DFT results

ZrTaGe2Si2 (C2) | DFT-PBEsol | average distance from the Ta site to its 14 nearest neighbors: 2.947 Å